{"compound": "intermetallic Sc2RuAl", "space_group": "Fm-3m", "method": "r2SCAN", "net magnetic moment μ [Bohr magnetons per atom]": 0.00}
{"compound": "lithium niobate", "space_group": "Pna21", "method": "DD-r2SCANH with spin-orbit coupling", "calculated electronic band gap [eV]": 5.28, "measured": "LiNbO3 (R3c): optical gap 3.72 eV (single crystal, undoped)"}